DFT results

compound	system	functional	remark	total spin-up minus spin-down population of the S atoms [electrons]	total spin-up minus spin-down population of the Sb atoms [electrons]	total spin-up minus spin-down population of the Si atoms [electrons]
diamond cubic silicon	S_Si–Sb_Si complex, charge 0, spin 1/2, about C3v symmetry	r2SCAN on HSE06 geometries	the cell is far too small for this state	0.03	0.01	0.97